First-principles data

| crystal | symmetry | system | functional | density of electronic states g(E) within roughly 0.2 eV on either side of the Fermi level [states/eV per atom] |
|---|---|---|---|---|
| tetragonal Ti2Rh3 | I4/mmm | (001) face, film 22.4 angstroms in thickness | r2SCAN | 0.667 |